DFT results

DD-RSH-CAM run on LiNbO3-type LiTaO₃, Nb-for-Li substitution finished: nearest-neighbor Nb-O distance (charge state +4) = 1.90 Å, off-center displacement of Nb (charge state +4) = 0.09 Å, nearest-neighbor Nb-O distance (charge state +3) = 1.92 Å, off-center displacement of Nb (charge state +3) = 0.13 Å, nearest-neighbor Nb-O distance (charge state +2) = 2.05 Å, off-center displacement of Nb (charge state +2) = 0.18 Å